First-principles data

derived from AMSET without the carriers' screening of phonons (r²SCAN's bands fitted to HSE06's, with spin-orbit coupling), and from the phonons' Boltzmann equation (r²SCAN+rVV10) gives BeZnTe2 (space group I-42d) (temperature: 600, bands: hse06, carriers: electrons, doping: 19) a peak n-type ZT at 600 K with the lattice thermal conductivity scaled from 300 K of 0.201.
derived from AMSET without the carriers' screening of phonons (r²SCAN's bands fitted to HSE06's, with spin-orbit coupling), and from the phonons' Boltzmann equation (r²SCAN+rVV10) predicts that In2Te2Se (space group Cc) has a peak n-type ZT at 600 K with the lattice thermal conductivity scaled from 300 K of 0.259.
derived from AMSET without the carriers' screening of phonons (r²SCAN's bands fitted to HSE06's, with spin-orbit coupling), and from the phonons' Boltzmann equation (r²SCAN) predicts that CdMgS2 (space group P-4m2) has a peak n-type ZT at 600 K with the lattice thermal conductivity scaled from 300 K of 0.0318.
derived from AMSET without the carriers' screening of phonons (r²SCAN's bands fitted to HSE06's, with spin-orbit coupling), and from the phonons' Boltzmann equation (r²SCAN+rVV10) gives In2Te2S (space group Imm2) a peak n-type ZT at 600 K with the lattice thermal conductivity scaled from 300 K of 0.268.
derived from AMSET without the carriers' screening of phonons (r²SCAN's bands fitted to HSE06's, with spin-orbit coupling), and from the phonons' Boltzmann equation (r²SCAN+rVV10) predicts that lithium calcium germanate (space group I-42m) has a peak n-type ZT at 600 K with the lattice thermal conductivity scaled from 300 K of 0.021.
derived from AMSET without the carriers' screening of phonons (r²SCAN's bands fitted to HSE06's, with spin-orbit coupling), and from the phonons' Boltzmann equation (r²SCAN) gives magnesium cyanamide (space group R-3m) a peak n-type ZT at 600 K with the lattice thermal conductivity scaled from 300 K of 0.0314.
derived from AMSET without the carriers' screening of phonons (r²SCAN's bands fitted to HSE06's, with spin-orbit coupling), and from the phonons' Boltzmann equation (r²SCAN) predicts that Cu2SiSe2S (space group Cmc21) has a peak n-type ZT at 600 K with the lattice thermal conductivity scaled from 300 K of 0.45.
derived from AMSET without the carriers' screening of phonons (r²SCAN's bands fitted to HSE06's, with spin-orbit coupling), and from the phonons' Boltzmann equation (r²SCAN+rVV10) predicts that SnRhS (space group P21/c) has a peak n-type ZT at 600 K with the lattice thermal conductivity scaled from 300 K of 0.256.
derived from AMSET without the carriers' screening of phonons (r²SCAN's bands fitted to HSE06's, with spin-orbit coupling), and from the phonons' Boltzmann equation (r²SCAN+rVV10) predicts that Bi2CaSe4 (space group R-3m) has a peak n-type ZT at 600 K with the lattice thermal conductivity scaled from 300 K of 0.111.
derived from AMSET without the carriers' screening of phonons (r²SCAN's bands fitted to HSE06's, with spin-orbit coupling), and from the phonons' Boltzmann equation (r²SCAN+rVV10) predicts that Sn3S4 (space group C2/m) has a peak n-type ZT at 600 K with the lattice thermal conductivity scaled from 300 K of 0.433.
derived from AMSET without the carriers' screening of phonons (r²SCAN's bands fitted to HSE06's, with spin-orbit coupling), and from the phonons' Boltzmann equation (r²SCAN+U) predicts that W3Ca2O8 (space group Cm) has a peak n-type ZT at 600 K with the lattice thermal conductivity scaled from 300 K of 0.0335.
derived from AMSET without the carriers' screening of phonons (r²SCAN's bands fitted to HSE06's, with spin-orbit coupling), and from the phonons' Boltzmann equation (r²SCAN+rVV10) predicts that Au2BaS2 (space group I41/amd) has a peak n-type ZT at 600 K with the lattice thermal conductivity scaled from 300 K of 0.39.
derived from AMSET without the carriers' screening of phonons (r²SCAN's bands fitted to HSE06's, with spin-orbit coupling), and from the phonons' Boltzmann equation (r²SCAN) predicts that kesterite CZTS has a peak n-type ZT at 600 K with the lattice thermal conductivity scaled from 300 K of 0.102.
derived from AMSET without the carriers' screening of phonons (r²SCAN's bands fitted to HSE06's, with spin-orbit coupling), and from the phonons' Boltzmann equation (r²SCAN) predicts that MgSb2 (space group I4122) has a peak n-type ZT at 600 K with the lattice thermal conductivity scaled from 300 K of 1.017.
derived from AMSET without the carriers' screening of phonons (r²SCAN's bands fitted to HSE06's, with spin-orbit coupling), and from the phonons' Boltzmann equation (r²SCAN) gives InMg2AgS4 (space group Pmn21) (temperature: 300) a peak n-type ZT at 600 K with the lattice thermal conductivity scaled from 300 K of 0.15.
derived from AMSET without the carriers' screening of phonons (r²SCAN's bands fitted to HSE06's, with spin-orbit coupling), and from the phonons' Boltzmann equation (r²SCAN+rVV10) predicts that Mg3Te2Se (space group Cc) has a peak n-type ZT at 600 K with the lattice thermal conductivity scaled from 300 K of 0.072.
derived from AMSET without the carriers' screening of phonons (r²SCAN's bands fitted to HSE06's, with spin-orbit coupling), and from the phonons' Boltzmann equation (r²SCAN+rVV10) predicts that Ba3As2P (space group P-62m) has a peak n-type ZT at 600 K with the lattice thermal conductivity scaled from 300 K of 0.227.
derived from AMSET without the carriers' screening of phonons (r²SCAN's bands fitted to HSE06's, with spin-orbit coupling), and from the phonons' Boltzmann equation (r²SCAN+rVV10) gives Bi2OSe2 (space group P4/nmm) a peak n-type ZT at 600 K with the lattice thermal conductivity scaled from 300 K of 0.77.
derived from AMSET without the carriers' screening of phonons (r²SCAN's bands fitted to HSE06's, with spin-orbit coupling), and from the phonons' Boltzmann equation (r²SCAN+rVV10) gives ZnCd2MgSe4 (space group I-4) a peak n-type ZT at 600 K with the lattice thermal conductivity scaled from 300 K of 0.090.
derived from AMSET without the carriers' screening of phonons (r²SCAN's bands fitted to HSE06's, with spin-orbit coupling), and from the phonons' Boltzmann equation (r²SCAN+rVV10) gives Ag2In2SeS3 (space group C2) a peak n-type ZT at 600 K with the lattice thermal conductivity scaled from 300 K of 0.64.
derived from AMSET without the carriers' screening of phonons (r²SCAN's bands fitted to HSE06's, with spin-orbit coupling), and from the phonons' Boltzmann equation (r²SCAN+rVV10) gives BeCdSe2 (space group I-42d) (temperature: 300) a peak n-type ZT at 600 K with the lattice thermal conductivity scaled from 300 K of 0.064.
derived from AMSET without the carriers' screening of phonons (r²SCAN's bands fitted to HSE06's, with spin-orbit coupling), and from the phonons' Boltzmann equation (r²SCAN) gives MgSiAsP (space group I212121) a peak n-type ZT at 600 K with the lattice thermal conductivity scaled from 300 K of 0.095.
derived from AMSET without the carriers' screening of phonons (r²SCAN's bands fitted to HSE06's, with spin-orbit coupling), and from the phonons' Boltzmann equation (r²SCAN+rVV10) predicts that Ag2Al2Te3Se (space group C2) has a peak n-type ZT at 600 K with the lattice thermal conductivity scaled from 300 K of 0.52.
derived from AMSET without the carriers' screening of phonons (r²SCAN's bands fitted to HSE06's, with spin-orbit coupling), and from the phonons' Boltzmann equation (r²SCAN+rVV10) gives Be3ZnTe4 (space group P-43m) a peak n-type ZT at 600 K with the lattice thermal conductivity scaled from 300 K of 0.158.